Calculated properties

With HSE06, we obtain for Ti5Sn3 [P6_3/mcm] a density of states within about 0.4 eV of the Fermi level of 0.506 states/eV per atom.